First-principles data

| compound | space group | case | functional | remark | result |
|---|---|---|---|---|---|
| solid Cu4(C3F5O2)4 (C3F5O2 has SMILES O=C([O-])C(F)(F)C(F)(F)F) | - | molecular solid with P-1 symmetry, 2-formula-unit primitive cell, idealized ordered version of a disordered crystal | rev-vdW-DF2 | this method missed its lab check on differences between like compounds; melting and decomposition are ignored; this method overstates metal-organics' vapor pressures, on average over tenfold; the crystal's bond lengths may be wrong, to judge by measurements; a very soft mode may overstate the entropy and pressure; this functional's sublimation energies depend on the pseudopotentials | log10(p_vap/Pa) at 100 °C 0.1 |
| vacancy on an O site with N incorporated, near the interface of SiO2 on Si(001) (structure model 3) | - | distance from interface 1 into the amorphous SiO2: 1.8 Å | HISS | one site in one model; includes a wider rearrangement of the stack; the defect moves or rebonds away from this site; its depth differs with its charge; not checked against measurements | energy released on binding a free N atom, with the defect in charge state 0 both before and after 6.61 eV; N binding energy with respect to the isolated atom, Fermi energy at the centre of the Si band gap (positive if binding is favourable) 6.61 eV; dissociation energy to release a free N atom with the Fermi level at the CBM of Si (positive if bound) 6.61 eV |
| Pca2₁ ZrO2 with 6.25% Ga on cation sites, compensated by vacancies on 1.56% of O sites | - | (111) film biaxially strained by 0%, one Zr30Ga2O63 SQS, P reversal in 32 f.u., lowest path found, path unconstrained | LDA | not checked against measurements | polarisation switching barrier 25.8 meV per formula unit |
| fluorinated monoclinic HfO2(-111), with 18.3 F per nm² | - | reaction Hf(C2H5)3* + F* + Zn(C2H5)2(g) → Hf(C2H5)4* + ZnF(C2H5)(g) at a top Hf atom (originally bonded to 6 F; already out on the surface, 6.3 Å from its lattice site), in a rebuilt form of the surface, 1.31 nm² cell | r2SCAN+rVV10 | not checked against measurements; includes a rearrangement of the surface; the surface has many rebuilt forms, and lower ones may exist; the surface is metastable, as it has a lower form | energy of reaction for ligand uptake 1.93 eV |
| alpha-alumina | #167 | V_O–C_O, spin-polarized, total moment 0 μB at charge state 0 and 1 μB at charge state -1 | HSE06 | a lower electronic state was found; such values missed their lab check | relaxation energy in charge state 0, from the equilibrium geometry of charge state -1 1.37 eV; Huang–Rhys factor in charge state 0, starting from the geometry of charge state -1 25; energy of the effective phonon mode at charge 0, 1D configuration coordinate for the 0/-1 transition 46 meV; relaxation energy in charge state -1, from the equilibrium geometry of charge state 0 1.43 eV; Huang–Rhys factor in charge state -1, starting from the geometry of charge state 0 27; energy of the effective phonon mode at charge -1, 1D configuration coordinate for the 0/-1 transition 45 meV |
| InGaZnO4 (amorphous, low density, 5.24 g/cm³) | - | Ga atom (with a share of the trapped electrons; neighbours O at 1.90, 1.91 and 1.96 Å; nearest metal Zn at 2.47 Å; 1.47 Å from the defect) at an O vacancy holding one H (charge -1; as H on metal; the missing O was bonded to 1 In, 1 Ga and 1 Zn; nearest metals Ga at 1.5 Å, Zn at 1.7 Å, In at 2.3 Å, Zn at 3.0 Å and Zn at 3.3 Å) | r2SCAN ΔSCF | not checked against measurements; a learned potential made the glass; it may ionize in a larger cell; metals trap two of the electrons, and in HSE06 such forms are almost never as stable as charge +1; without the cell's charged background, about 0.2 eV higher per unit of positive charge | Ga 2p core-level shift (CLS) from the mean Ga binding energy in the pristine film -0.66 eV |
| S-for-O substituted monoclinic HfO2(-111) at 5.3 atoms/nm², from an initially bare slab | - | recoil ejection of HfS from the surface, kick along the outward surface normal applied to HfS as a unit, bridging ligands included, 3 Hf-O, 2 Hf-S and 1 S-Hf surface bonds, Hf 1.44 Å beneath the topmost atom, 1.31 nm² supercell, T = 0 K | r2SCAN+rVV10 on r2SCAN geometries | not checked against measurements | unrelaxed binding energy of HfS (cost of removal as a neutral unit, all atoms fixed) 15.43 eV |
| a Si vacancy near the interface of Si2N2O on Si(001) | - | 2.3 Å into the Si from interface 1, at a site bonded to 4 Si | r²SCAN | one site in one model; one charge is only metastable; a nearby site is lower; a lower state of another sort isn't counted; not converged with the cell's size; the same calculation in HSE06 missed its lab check | -1/-2 trap level above the silicon valence band edge 0.95 eV |
| gaseous Mn(OH)(acac)⁻ | - | quintet, anion of: (acetylacetonato)(hydroxo)manganese | B2GP-PLYP-D3(BJ)//ωB97X-D3(BJ) | - | relative electronic energy of the septet state (quintet = 0) 0.16 eV |
| gas-phase conversion of ZnH(C2H5) to ZnH2 via protonolysis by H2 with release of C2H6 | - | - | CCSD(T)//ωB97X-D3(BJ) | the same calculation in ωB97M-V missed its lab check on activation energies; its basis overbinds saddles with such heavy atoms, so the barrier is probably too low | enthalpy of activation at 298 K (singlet pathway, from separated reactants) 162.0 kJ/mol |
| a-In-Ga-O (cation ratio In:Ga = 1:2) | - | O atom (bonded to 1 In and 2 Ga; 3.49 Å from the defect) at an O vacancy holding one H (charge -1; as H on metal; the missing O was bonded to 3 Ga; nearest metals Ga at 1.6 Å, In at 2.2 Å, Ga at 2.3 Å, Ga at 2.9 Å and Ga at 3.4 Å) | r²SCAN | such values missed their lab check; a learned potential made the glass; metals trap two of the electrons, and in HSE06 such forms are almost never as stable as charge +1 | ¹⁷O quadrupolar coupling constant C_Q 5.23 MHz; quadrupolar asymmetry parameter ηQ 0.30 |
| non-crystalline TiSi2O6 | - | reaction Si-O + NH3 → Si-NH2 + H-O of one molecule with one Si-O bond, at the TS of a bond of 1.6 Å taken as typical, attacked Si having 4 O neighbours, leaving O having 1 Si and 2 Ti neighbours at 100° and 151° from the bond | r2SCAN+rVV10 | a learned potential made the glass; other bonds change too; the attacked bond doesn't fully break | net Bader charge of the silicon atom under attack 3.23 e; net Bader charge on the departing O -1.39 e; partial charge (Bader) on the molecule's N -1.55 e; transferred-H Bader charge 0.55 e |
| nickel interstitial in amorphous TiO2 | - | q = +3, ensemble mean over amorphous models, lowest-energy site in each | r²SCAN | a learned potential made the glass | q_Bader(Ni) 1.46 e; total spin moment M_tot 1 μB |
| the reaction Si3H8* → SiH3SiHSiH3* + H* on Ni/Si-terminated NiSi(111) precovered with 1.9 dmap per nm² | - | 1.54 nm² cell, dmap: 1-dimethylamino-2-propoxide | r2SCAN+rVV10//rev-vdW-DF2 | not checked against measurements; an adsorbed state may be short-lived; it may split as it lands; the layer rearranges into a lower form than its reference; the layer has a lower arrangement that the search missed | ΔEr (each adsorbed species calculated separately) -1.48 eV |
| amorphous oxide with a metal composition of In:Ga:Zn = 1:3:2 | - | O atom (neighbours Ga at 1.81 Å (which has 5 O), Zn at 1.87 Å (5 O), Zn at 2.01 Å (4 O); 3.03 Å from the defect) at an O vacancy holding one H (charge +1; as H on metal; the missing O was bonded to 3 Ga; nearest metals Ga at 1.8 Å, Ga at 1.8 Å, Ga at 3.3 Å, Ga at 3.4 Å and Ga at 3.4 Å) | r²SCAN | such values missed their lab check; a learned potential made the glass | ¹⁷O quadrupolar coupling constant C_Q -2.67 MHz; quadrupolar asymmetry parameter ηQ 0.62 |
| single adatom of Al on a one-layer-thick WSe2 sheet | - | - | r2SCAN+rVV10 | this method missed its lab check on barriers; the program warned about an electronic state | activation energy for adatom hopping along the easiest direction 0.169 eV |
| initially bare Ag(111), after adsorbing 4.6 F per nm² | - | reaction F(g) → F(surface), 0.86 nm² cell | RPBE//r2SCAN+rVV10 | r2SCAN+rVV10 missed its lab check | integral reaction energy at this coverage, averaged from zero coverage -3.18 eV |
| α-cristobalite SiO2(101) surface with 4.9 single silanol groups per nm² | - | band of the O-H stretch of weakly hydrogen-bonded OH bonded to Si (the lower in wavenumber of 2 such; 3 modes per cell) at the reacting site before the step O-H* + Hf(OMe)4 → O-Hf(OMe)3* + MeOH, supercell cross-section 1.6 nm² | rev-vdW-DF2 | such values missed their lab check in r2SCAN+rVV10 | intensity-weighted average harmonic wavenumber 3538 cm-1 |
| second transition state in the aqueous cleavage of the Si-C bond of SiF3-C6H5 (a cluster model of a low-k film, as made or after a plasma) by acid hydrolysis with H3O⁺ | - | 3 further explicit waters, etchant at 1 mol/L, associative path; at this point: Si-C breaks and 2 H transfers | B3LYP-D4/C-PCM | - | Si–C distance to the leaving group 1.948 Å; modulus of the imaginary frequency ωi 755 cm-1 |
| a-In-Ga-O (cation ratio In:Ga = 2:1) | - | O atom (of a hydroxyl; neighbours Ga at 1.86 Å (which has 5 O), In at 2.16 Å (5 O); H at 1.026 Å; 1.03 Å from the defect) at interstitial H (charge +1; as a hydroxyl; nearest metals In at 2.3 Å, Ga at 2.4 Å, Ga at 2.7 Å, In at 3.0 Å and In at 3.2 Å), convolved with a 1 eV broadening function, energies calibrated on the observed peak of ZnO | LAK with a full core hole on r2SCAN geometries | not checked against measurements; a learned potential made the glass | X-ray absorption cross-section σ at O K-edge peak 1 of 2 0.71 Mb; oxygen K-edge photoabsorption cross section at peak 2 of 2 1.54 Mb |
| bare GaAs (110) substrate | - | surface As atom (bonded to 3 Ga, and to F of the adsorbate; 0.4 Å below the adsorbate-free surface's top heavy atom) beside reacted F2 (split into F (on As) and F (on Ga)), surface coverage 0.74 nm⁻² | r2SCAN on r2SCAN+rVV10 geometries | other products may be lower | initial-state Bader charge of As (no core hole) 0.14 e; QTAIM charge of As in the presence of the core hole, including the hole's charge 0.09 e |
| AlCl3* → AlCl2* + Cl* step on an Al3Sc(111) slab with Al/Sc termination and 2.5 Me-amd per nm² already adsorbed | - | 2.03 nm² cell, Me-amd: N,N'-dimethylacetamidinate | RPBE//rev-vdW-DF2 | the layer rearranges into a higher form than its reference, and a lower one may exist; the saddle has no imaginary mode on a rigid slab; the reactant is unbound in this method, so this means little; the top lies below the separated reactants or products | forward barrier Ea,fwd, referenced to the adsorbed reactant -0.50 eV |
| added bromine atom in amorphous Ti42Si8N50 | - | one cell, lowest-energy site, 5 × Ti at 2.50, 2.60, 2.71, 2.84, 3.12 Å | r²SCAN | a most stable site has a host atom moved to another place, and a lower one may have been missed; a learned potential made the glass | bromine vibrational wavenumber in the fixed host (lowest of three modes) 103 cm-1; second-highest of the three vibrational frequencies of Br in the frozen host 163 cm-1; ω_max of the three Br vibrational modes in the frozen-host approximation 228 cm-1 |
| TiF3* → TiF2* + F* on the Si/Ti-terminated C54-TiSi2(131) surface (lattice parameters a < b < c) | - | - | r2SCAN+rVV10//rev-vdW-DF2 | the same calculation in rev-vdW-DF2 missed its lab check | forward barrier Ea,fwd, referenced to the adsorbed reactant 1.16 eV |